Simulation summary

formula & space group & functional & result \\
\hline
CuTcO4 & Cmcm & r2SCAN+rVV10 & density 4.95 g/cm³; cohesive energy 5.00 eV/atom \\
spinel CdAl2S4 & Fd-3m & the study of doping limits (r2SCAN, against HSE06's band edges) & n-type doping limit below the conduction-band bottom 0.54 eV; p-type doping limit above the valence-band top 1.31 eV \\